Computed values

| compound | case | method | remark | Zr 3d5/2 BE (vs. E_vac of the adsorbate-free surface, one-point calibration to experiment) [eV] |
|---|---|---|---|---|
| hydroxylated (-111) surface of monoclinic ZrO2 with 4.5 bridging OH groups per nm² | surface Zr atom (bonded to 6 O, and to C of the adsorbate; 1.6 Å below the adsorbate-free surface's top heavy atom) beside intact adsorbed hexafluorobutadiene, 0.75 nm⁻² coverage | r2SCAN ΔSCF on r2SCAN+rVV10 geometries | its lab check passed, but had no case like this; its calibration, in a metal, may not carry over; less sure for a transition metal in a compound | 185.64 |